Simulation summary

Rb2TeBr3ClI2 in Cm by PET-MAD-S 1.6 (machine-learned potential) => aggregate shear-wave velocity V_S 1.049 km s⁻¹, θ_D from elastic constants 103.9 K
Be2SeTe in I-42d by PBEsol => θ_D from elastic constants 382.3 K
hexagonal Co5Ge3(10-11) surface in P6_3/mcm, 9.3 Å slab by r2SCAN => net spin moment 0.78 μ_B/atom
hexagonal Zr5Sn3C in P6_3/mcm by SOGGA11 => electronic DOS in a window of about ±0.4 eV centered on the Fermi energy 0.560 states/eV per atom
wolframite-type InNbO4, Si_In center, sublattice concentration 1/4 by LDA (remark: doubtful: it includes the strain energy of another functional's geometry) => substitution energy E_sub -0.61 eV
tetragonal Ta3Cu2 in I4/mmm by PET-OMAD-S (machine-learned potential) => C44 67.29 GPa, Poisson's ratio from the Hill-averaged bulk and shear moduli 0.371
tetragonal LaZnAl in P4/nmm, Y_La center, 25% Y doping by r2SCAN => electronic DOS in a window of about ±0.4 eV centered on the Fermi energy 0.738 states/eV per atom
tetragonal AgGaSn2 in P4/mmm, Ge_Sn center, 12.5% Ge doping by HISS (remark: doubtful) => electronic DOS in a window of about ±0.4 eV centered on the Fermi energy 0.292 states/eV per atom
monoclinic HfV3O8 in Cm by HSE12s => largest atomic spin magnetic moment 0.852 μB
TiIn3 in I4/mmm by PBEsol => ΔE_f -0.11 eV per atom
Ni5Ge in C2/m, (100) surface, 3.7 Å film by PBEsol => electronic DOS in a window of about ±0.2 eV centered on the Fermi energy 1.380 states/eV per atom, spin polarization around the Fermi energy -60.83 %, largest atomic spin magnetic moment 0.439 μB
Ti3Ru2Fe in P4/mmm by SevenNet-0 (machine-learned potential) => VRH shear modulus G 39.73 GPa, Young's modulus (Voigt–Reuss–Hill average) 112.2 GPa, C11 290.8 GPa, C12 165.5 GPa, C13 178.2 GPa, C33 301.1 GPa
SrZn2Sb2O8 in P-3 by HSE06 => cell volume per atom 17.4 Å³ per atom
tetragonal Au5Cu4 in I4/mmm by SG4 (remark: doubtful: it includes the strain energy of another functional's geometry) => ΔE_f -0.03 eV per atom
Sr3Pd3GaSn2 in Amm2 by PBEsol => ΔE_f -0.69 eV per atom
Mn2Al3Si2 in Cm by PBEsol => a 8.232 angstrom, unit-cell parameter b 2.982 angstrom, c 8.236 angstrom, calculated density 4.488 g/cm3, average nearest-neighbor distance 2.436 angstrom, angle between the a and c axes of the conventional cell 115.3 degrees
hexagonal CaSb(10-10) surface in P6_3/mmc, 16.4 Å slab by PBEsol (remark: doubtful) => work function 3.04 eV
monoclinic La6As2SeS3 in C2/m by HSE06 => electronic DOS in a window of about ±0.4 eV centered on the Fermi energy 0.358 states/eV per atom
RhPd in P-3m1, (0001) surface, 8.9 Å film by TM (remark: doubtful: it includes the strain energy of another functional's geometry) => γ_surf 1.69 J/m²
rhombohedral Y3C(11-20) surface in R-3m, 8.9 Å slab by rMS-RPBEl (remark: doubtful: it includes the strain energy of another functional's geometry) => γ_surf 1.15 J/m²
Nb2Ni2GeSi in P4mm, neutral Nb vacancy (next to 1 Ge, 4 Nb, 4 Ni and 4 Si), 24-atom cell, from the pure elements by HSE06 (remark: doubtful: it includes the strain energy of another functional's geometry) => formation enthalpy 3.50 eV
FeCo5Ni6 in Immm by PBEsol => ΔE_f -0.01 eV per atom
B11 TiAu in P4/nmm, Cu substituting for Au, 1 in 16 by r2SCAN => electronic DOS in a window of about ±0.4 eV centered on the Fermi energy 0.535 states/eV per atom
monoclinic IrNi5(110) surface in C2/m, 12.8 Å slab by PBEsol => average nearest-neighbor distance 2.434 angstrom, film thickness (nucleus to nucleus) 11.42 angstrom, minimum nearest-neighbour distance 2.375 angstrom
monoclinic Zr4Ir4Si3Ge in Pm by r²SCAN+rVV10 => electronic DOS in a window of about ±0.4 eV centered on the Fermi energy 0.504 states/eV per atom, energy relative to the composition-weighted average of ZrIrGe and ZrIrSi in their Pnma forms -2.065 meV/atom
tetragonal Sc4BiSb2 in I-42d, neutral V_Bi center, 28-atom simulation cell by r2SCAN => average outward displacement of the defect's nearest neighbors 0.010 angstrom, largest displacement of a host atom 0.079 angstrom
HfGe2 in P6222, (0001) surface, 21.0 Å film by HSE06 => electronic DOS in a window of about ±0.2 eV centered on the Fermi energy 0.367 states/eV per atom
tetragonal ZrNi2Si2(100) surface in P4/nmm, 7.6 Å slab by r2SCAN => average nearest-neighbor distance 2.346 angstrom, film thickness (nucleus to nucleus) 6.095 angstrom, minimum nearest-neighbour distance 2.210 angstrom
monoclinic CaV2O6 in C2/c, Ti_V center, sublattice concentration 1/8 by HSE06 => a 10.60 angstrom, unit-cell parameter b 9.956 angstrom, c 5.946 angstrom, ⟨d_NN⟩ (dopant site, 4-fold coordination) 1.817 angstrom, relative change in volume per atom 1.221 %
orthorhombic Hf3Ru4Ge in Pmmm, Al_Ge center, sublattice concentration 1/4 by r2SCAN => electronic DOS in a window of about ±0.4 eV centered on the Fermi energy 0.169 states/eV per atom
tetragonal TiRu3RhAl3(110) surface in P4mm, 6.4 Å slab by HSE06 => electronic DOS in a window of about ±0.2 eV centered on the Fermi energy 0.425 states/eV per atom
tetragonal Fe3Ni4Ga in I4/mmm, neutral Ga_Fe center (next to 4 Ga and 8 Ni), supercell size: 32 atoms, reference: pure elements by N12 (remark: doubtful: it includes the strain energy of another functional's geometry) => formation enthalpy -0.74 eV